First-principles data

With r2SCAN, we obtain for ordered Hg₀.₅Zn₀.₅Se (Pna2₁) a formation enthalpy of -0.54 eV/atom.

Calculations on Ca2Ir4InGe3 (P-4m2) with LDA (remark: doubtful: it includes the strain energy of another functional's geometry) yield a formation enthalpy of -0.53 eV/atom.